compound & symmetry & system & theory & volume [Å³ per atom] \\
\hline
Ga3 O4 & C2/m, No. 12 & - & DFT-r2SCAN & 11 \\
Se7 Sn3 & P1, No. 1 & - & r2SCAN+rVV10 & 27 \\
NiSi2S5 & Pnma & - & r2SCAN+rVV10 & 20 \\
Mo1 O7 V2 & P$\bar{1}$, No. 2 & - & r2SCAN+U+rVV10 & 12 \\
rock-salt MgSe & Fm$\bar{3}$m, No. 225 & - & DFT-r2SCAN & 20 \\
Rh2FeGa & Cmcm & - & DFT-r2SCAN & 13 \\
Ge3 N4 Y2 & P222$_{1}$, No. 17 & - & DFT-r2SCAN & 15 \\
ordered Sc$_{0.2}$Ga$_{0.8}$N & Pmn2$_{1}$, No. 31 & no spin & DFT-r2SCAN & 12 \\
Ca5 P3 & C2/m, No. 12 & - & r2SCAN+rVV10 & 25 \\
Ca1 Cl4 Cu1 Na1 & Pnma, No. 62 & - & DFT-r2SCAN & 24 \\
Zr2WN4 & Pmmn & - & DFT-r2SCAN & 12 \\
Al1 Ni1 Zn2 & Amm2, No. 38 & no spin & DFT-r2SCAN & 14 \\
Cu4 Fe2 O5 & Pc, No. 7 & - & r2SCANh & 14 \\
Cs3FeI3Br2F & Pc & - & DFT-HSE06 & 42 \\
Al1 Ni5 P1 & P4/mmm, No. 123 & - & DFT-r2SCAN & 11 \\
ordered Sn$_{0.8}$Si$_{0.2}$ & P$\bar{3}$m1, No. 164 & - & DFT-r2SCAN & 31 \\
SrZr(BO3)2 & R-3c & - & DFT-r2SCAN & 12 \\
F7 Sc1 Zr1 & I4/mmm, No. 139 & - & r2SCAN+rVV10 & 13 \\
La1 S4 V1 & P$\bar{1}$, No. 2 & - & r2SCAN+rVV10 & 21 \\
Mn1 N2 Ti4 & Cmcm, No. 63 & - & DFT-r2SCAN & 12 \\
As1 Bi3 Mg6 & P$\bar{3}$m1, No. 164 & - & DFT-r2SCAN & 26 \\
Nb2 O7 Rh1 & P1, No. 1 & - & r2SCAN+rVV10 & 13 \\
pyroxene-type BiGaO$_{3}$ & - & - & r2SCAN+rVV10 & 14 \\
Ge1 O6 W2 & P2$_{1}$/c, No. 14 & - & DFT-r2SCAN & 11 \\